[scalar-relativistic r²SCAN] Li–Kr pair (neutral atoms, isolated), most stable electronic state found, E = 0 for the dissociated atoms (remark: not checked against measurements): energy relative to the separated atoms at R = 0.8 Å = 69.74 eV, energy relative to the separated atoms at R = 0.9 Å = 48.59 eV, energy relative to the separated atoms at R = 1 Å = 34.33 eV, energy relative to the separated atoms at R = 1.1 Å = 24.20 eV, energy relative to the separated atoms at R = 1.2 Å = 16.94 eV, energy relative to the separated atoms at R = 1.3 Å = 11.76 eV
[HSE06 on r²SCAN geometries] amorphous InGaZnO4 with a low mass density of 5.53 g cm⁻³, O vacancy holding one H (charge 0; as H on metal; the missing O was bonded to 3 In and 1 Ga; nearest metals Ga at 1.9 Å, In at 2.3 Å, In at 2.5 Å, In at 2.8 Å and In at 2.9 Å) (remark: not checked against measurements; a learned potential made the glass; this form is never the stable one in HSE06): square root of the second central moment of the full EPR spectrum due to In, Ga and H hyperfine interactions = 588.8 mT, rms width of the whole ESR spectrum from In, Ga and H hyperfine coupling with the dominant nucleus omitted = 9.0 mT, spin participation ratio (as a fraction of a cell of about 170 atoms) = 0.023
[r²SCAN] w-Al0.75Sc0.25N with 6.25% Hf and 2.08% compensating vacancies on the cation sublattice, (0001) monodomain film, in-plane biaxial strain -3%, a single quasi-random Al32Sc12Hf3N48 configuration (remark: not checked against measurements): piezoelectric coefficient e33 = 1.75 C m⁻², piezoelectric coefficient e31 = -0.75 C m⁻², piezoelectric coefficient e15 = -0.44 C m⁻², effective thin-film piezoelectric coefficient e31,f = -1.60 C m⁻²
[ωB97M-V/SMD//B3LYP-D4] aqueous-phase Sn–O bond scission by HF + H3O⁺ in the SnO2 model cluster Sn(OH)2F-OSn(OH)3, route starting with metal binding of the new group, in 1 M pre-associated etchant with 3 extra explicit solvent waters (remark: this method missed its lab check; includes the metal's uptake of water; the metal may hold too few waters; forms with a further bridge, which can be much lower, were left out): G(reactant complex) − G(separated reactants) at 25 °C = -105.0 kJ/mol, Gibbs free energy at 25 °C of intermediate Int1 (after the metal binds a new ligand other than water, before bond cleavage) referenced to the infinitely separated reactants = -164.9 kJ/mol, Gibbs free energy of the second intermediate (bond intact, new non-water ligand on the metal) relative to the separated reactants at 25 °C = -103.6 kJ/mol, ΔG(separated reactants → Sn-O cleavage TS3) at 25 °C = -99.2 kJ/mol, Gibbs energy ΔG of the post-reactive complex relative to the reactants at infinite separation (25 °C) = -145.0 kJ/mol
[detailed balance with unit sticking on rev-vdW-DF2] CH3CH(CH3)CH3/Ru(10-11) (remark: this method missed its lab check on binding energies): log10 of the rate constant for desorption in s⁻¹ at 200 °C = 9.5, log10 of the rate constant for desorption in s⁻¹ at 300 °C = 10.4, log10 of the rate constant for desorption in s⁻¹ at 400 °C = 11.1
[r²SCAN-D4//PBE0-D3(BJ)] gas-phase reaction SiCl2(SMe2) → SiCl2 + Me2S (remark: not checked against measurements): bond strength as the dissociation enthalpy at T = 298 K = 82.5 kJ/mol
[transition-state theory on HSE06-D3(BJ)//r²SCAN+rVV10] amorphous SiO2 with 4.1 OH per nm², reaction O-[C4H12NSi]* + WCl5 → O-WCl4* + [C4H12NSi]Cl at a full inhibitor layer of bis(dimethylamino)dimethylsilane (bound by SiMe2(NMe2)2 + H* → SiC4H12N* + C2H7N; 2.1 per nm²), 1.45 nm² cell, gas at 10 Pa (remark: not checked against measurements; one patch of a glass that a learned potential made; the slab has a lower form; with estimated vibrations): base-10 logarithm of the per-site net rate in s⁻¹ at 250 °C, assuming no competing reactions = -19.8, base-10 logarithm of the per-site net rate in s⁻¹ at 400 °C, assuming no competing reactions = -15.4, base-10 logarithm of the per-site net rate in s⁻¹ at 550 °C, assuming no competing reactions = -12.6
[r²SCAN] RuSi (Pm-3m), S bound to the Si vacancy, sulfur with 8 Ru and 5 Si in its coordination shell (remark: rough, from a coarse k-mesh): relaxation volume ΔV_rel = 3.5 Å3
[r²SCAN (VASP)] GaSb (F-43m), Bi on Sb's site at the antiphase boundary on (110), charge 0: QTAIM charge of Bi in the site adjacent to the fault plane = -0.1 e, minimum Bi–Ga separation for the site nearest the fault plane = 2.734 Å, off-center displacement of Bi at the site closest to the fault plane = 0.04 Å, Bader charge on Bi in the bulk-like region far from the fault = -0.3 e, smallest bismuth–gallium separation well away from the fault = 2.713 Å, distance of the Bi atom from its ideal site in the bulk-like region far from the fault = 0.00 Å
[ωB97M-V/SMD//B3LYP-D4] breaking of the Ta-O bond in a cluster model of Ta2O5, TaO(OH)2-OTaO(OH)2, on reaction with HCl in the aqueous phase, route starting with metal binding of the new group, in 1 M pre-associated etchant with 3 extra explicit solvent waters (remark: this method missed its lab check; the change with temperature is unreliable; rough, as its top isn't a saddle; the metal has fewer neighbors than in many solids, so may react far more easily than its film; the metal may hold too few waters; ωB97M-V's barriers on metals are below measured ones; forms with a further bridge, which can be much lower, were left out): free energy of activation ΔG_act (80 °C, max. rise from reactants or any prior minimum) = 36.3 kJ/mol, common logarithm of the transition-state theory (TST) rate per bond per second with 1 molar pre-associated etchant at 80 °C = 7.5
[LAK on r²SCAN geometries] a-In–Ga–Zn–O with cation ratio In:Ga:Zn = 10:1:1, O atom (bonded to 2 In, 1 Ga and 1 Zn at 2.00 to 2.33 Å), pristine, quenched model 1 (remark: such values missed their lab check; a learned potential made the glass): NQCC C_Q for ¹⁷O = 4.00 MHz
[HSE06 + Boltzmann transport with a constant mean free path] hcp Cd, r2SCAN-optimized geometry (remark: not checked against measurements): orbital MR (B ⊥ I, Bλ = 100 T nm, three-axis average) = 1.9 %, orbital MR (B ⊥ I, Bλ = 1000 T nm, three-axis average) = 35 %, orbital LMR at B × MFP = 100 T nm (mean of three axes) = 0.49 %, orbital LMR at B × MFP = 1000 T nm (mean of three axes) = 11 %